First-principles data

cubic GaAs (space group F-43m), As-site Ge at a perfect 60° dislocation with As core, Burgers vector 1/2⟨110⟩, line along ⟨110⟩, glide plane (111), core structure: glide set, with a 5/7 ring and a single period, one defect per 16.0 Å of line by r²SCAN -> dNN(Ge) at the dislocation core, q = +1 2.39 Å, Löwdin Q(Ge), core site, charge state +1 0.05 e, separation between the most favourable binding site and the centre of the dislocation core in charge state +1 0.8 Å, excess Voronoi cell volume in the defect-free core at its preferred segregation site (charge state +1) 8.7 %
cubic SiC (space group F-43m), Ge_Si at the C core of the 90° Shockley partial dislocation, Burgers vector 1/6⟨112⟩, line along ⟨110⟩, glide plane (111), core structure: glide set, with the double-period reconstruction, one defect per 12.3 Å of line by r²SCAN -> dNN(Ge) at the dislocation core, q = 0 1.96 Å, Löwdin Q(Ge), core site, charge state 0 0.87 e, separation between the most favourable binding site and the centre of the dislocation core in charge state 0 3.6 Å, excess Voronoi cell volume in the defect-free core at its preferred segregation site (charge state 0) 6.6 %